Task: estimate the PET-OMat-S (machine-learned potential) result for cubic CdTe (+1.5% shear deformation between [001] and [110]).
Answer: energy relative to the unstrained cell 0.439 meV/atom and shear stress 0.268 GPa

Q: What does mBEEF give for alpha-GeTe (space group R3m, #160) (under biaxial strain of -1.6% in the (10-10) plane)?
A: The energy relative to the unstrained cell is 3.583 meV/atom and the mean in-plane stress, positive in tension is -1.286 GPa.

Task: estimate the PBEsol result for Pt2Ti2GeSi (space group P-4m2, #115) (under biaxial strain of +2.4% in the (001) plane).
Answer: energy relative to the unstrained cell 11.77 meV/atom and mean in-plane stress, positive in tension 4.810 GPa

Task: estimate the MACE-MPA-0 (machine-learned potential) result for Zn2Cd4Se2Te3S (space group P1, #1) (under biaxial strain of +1% in the (100) plane).
Answer: energy relative to the unstrained cell 1.488 meV/atom and mean in-plane stress, positive in tension 0.781 GPa